DFT results

the beta-tungsten monoboride(001) surface (#63) (7.8 Å thick film) was studied in DFT (PBE), where its surface energy equals 3.44 J/m². ScInN2 (#156) was studied in r2SCAN meta-GGA, where its mean electronic relative permittivity equals 6.294. Within DFT (PBEsol), the (101) surface of NaGaTe2 (I4/mcm) (15.5 Å film) is found to have a mean distance to the nearest neighbour of 2.773 Å, a distance between the film's outermost nuclei of 14.21 Å and a shortest distance between two atoms of 2.469 Å. Within PW91, Cu6SeS5 (P3m1) is found to have a density of states within about 0.4 eV of the Fermi level of 0.348 states/eV per atom. Sn substituting for Sb in zinc-blende GaSb (F-43m) (1 in 16) was studied in HSE03, where its largest spin moment on one atom equals 0.067 μB. A neutral missing Si atom in VPtSi (#216) (24-atom supercell) was studied in r2SCAN meta-GGA (remark: doubtful), where its mean outward shift of the defect site's first shell of neighbours equals 0.003 Å and its largest shift of a host atom equals 0.059 Å. Ga2SeS (P-6m2) was studied in r2SCAN+D3(BJ), where its lattice constant a equals 3.666 Å and its lattice constant c equals 15.84 Å. Within vdW-DF, Au substituting for Pd (next to 5 Pd and 5 Ti) in Ti3Pd5 (P4/mmm) (1 in 20) is found to have a density of states within about 0.4 eV of the Fermi level of 0.808 states/eV per atom. Within PBE+D3(BJ), Sn-site In in ZrSnSe4 (#10) (1 of 4 replaced) is found to have a lattice constant a of 5.926 Å, a lattice constant b of 3.791 Å, a lattice constant c of 6.697 Å, a mean distance from the doped site to its 6 nearest neighbours of 2.781 Å and a change in volume per atom of -0.464 %. Within DFT (PBEsol), S-site P (next to 3 Re) in MoRe3S4Te4 (#160) (1 of 8 replaced) (remark: doubtful) is found to have a density of states within about 0.4 eV of the Fermi level of 0.338 states/eV per atom. Within HSE06 hybrid DFT, a (11-20) film of SrMg2CO (about 8 Å thick (on the ordered crystal's own axes), with Ca for the outermost Sr) (remark: doubtful: the step to a band edge, which was taken from another method's bands, may not hold here) is found to have an electron affinity of 3.08 eV. Within MEAM (force field), MnFeNi2 (I-4m2) is found to have an elastic constant C44 of 79.02 GPa. Al-site Ge in Mg2GaAl3O8 (#166) (1 of 6 replaced) was studied in DFT (PBE) (remark: doubtful: it includes the strain energy of another functional's geometry), where its substitution energy equals 5.71 eV. the zinc oxide(10-10) surface (5.7 Å thick film) was studied in DFT-LDA, where its surface energy equals 1.34 J/m². Within DFT (PBE), the D023 hafnium trialuminide(100) surface (#139) (8.0 Å thick film) is found to have a surface energy of 1.69 J/m². Ge4NF4Cl (#8) was studied in rVV10, where its mean electron mass equals 0.60 electron masses.